DFT results

Task: estimate the r²SCAN+rVV10 result for layered hexagonal GaN co-doped with 8.33 cat% Be and 8.33 cat% Hf, held flat (stress-free, Ga40Be4Hf4N48 SQS supercell, one configuration).
Answer: effective coordination number of Ga 3.5, average bond length lav of Ga 1.939 Å, effective coordination number of Be 3.0, average bond length lav of Be 1.754 Å, effective coordination number of Hf 4.3 and average bond length lav of Hf 2.053 Å

Q: What does r²SCAN+rVV10 give for Cr-doped wurtzite GaN with Cr on 8.33% of cation sites (stress-free, Ga44Cr4N48 SQS supercell, one configuration)?
A: The effective coordination number of Ga is 4.0, the average bond length lav of Ga is 1.945 Å, the effective coordination number of Cr is 4.0, the average bond length lav of Cr is 1.961 Å, the effective coordination number of N is 4.0 and the average bond length lav of N is 1.946 Å.

Q: What does r²SCAN+rVV10 give for sphalerite-structure GaN:(Be,Ti) with 4.17 at.% Be and 4.17 at.% Ti relative to all cations (stress-free, Ga44Be2Ti2N48 SQS supercell, one configuration)?
A: The effective coordination number of Ga is 4.0, the average bond length lav of Ga is 1.943 Å, the effective coordination number of Ti is 4.0, the average bond length lav of Ti is 1.920 Å, the effective coordination number of Be is 3.9 and the average bond length lav of Be is 1.818 Å.

Task: estimate the r²SCAN+rVV10 result for Ga-doped antipolar orthorhombic Pbca ZrO2 with 6.25% Ga on the cation sites and 1.56% charge-compensating O vacancies on the O sites (epitaxially strained to the (001) plane of the polar phase at 0% biaxial strain, in its own lowest-energy orientation, single Zr30Ga2O63 SQS).
Answer: effective coordination number of Ga 5.1, average bond length lav of Ga 1.987 Å, effective coordination number of Zr 6.7, average bond length lav of Zr 2.144 Å, effective coordination number of O 3.4 and average bond length lav of O 2.132 Å

Q: What does r²SCAN+rVV10 give for zinc blende GaN with Li on 8.33% of the cation sites and Zr on 16.7% of the cation sites (stress-free, one quasi-random Ga36Zr8Li4N48 cell)?
A: The effective coordination number of Ga is 3.9, the average bond length lav of Ga is 1.951 Å, the effective coordination number of Li is 3.7, the average bond length lav of Li is 2.046 Å, the effective coordination number of Zr is 3.9 and the average bond length lav of Zr is 2.057 Å.

Q: What does r²SCAN+rVV10 give for Cr-doped wurtzite GaN with Cr on 4.17% of cation sites (stress-free, Ga46Cr2N48 SQS supercell, one configuration)?
A: The effective coordination number of Ga is 4.0, the average bond length lav of Ga is 1.945 Å, the effective coordination number of Cr is 4.0, the average bond length lav of Cr is 1.966 Å, the effective coordination number of N is 4.0 and the average bond length lav of N is 1.945 Å.

Task: estimate the r²SCAN+rVV10 result for layered hexagonal GaN co-doped with 12.5 cat% Li and 25 cat% Hf, held flat (stress-free, Ga30Hf12Li6N48 SQS supercell, one configuration).
Answer: effective coordination number of Ga 3.9, average bond length lav of Ga 1.983 Å, effective coordination number of Li 4.3, average bond length lav of Li 2.138 Å, effective coordination number of Hf 4.5 and average bond length lav of Hf 2.086 Å